First-principles data

optB88-vdW//rev-vdW-DF2 predicts that the surface reaction CH$_3$CH$_2$CH$_2$C_ads → CH$_3$CH$_2$CHC_ads + H_ads on single-crystal Mo(110) (remark: not checked against measurements) has a reaction energy at infinite separation of the adsorbed species of -0.15 eV.
optB88-vdW//r²SCAN+rVV10 gives the reaction SiH3Me → SiH2Me* + H* (opening one of the surface's Si-O bonds; SiH3Me = methylsilane) on dried a-SiO$_2$ substrate with strained Si exposed at the surface and free OH at 1.4 groups/nm² (1.45 nm² cell) (remark: not checked against measurements; one patch of a glass that a learned potential made; the slab has a lower form) a ΔE, separated reactants → adsorbed products of -1.79 eV.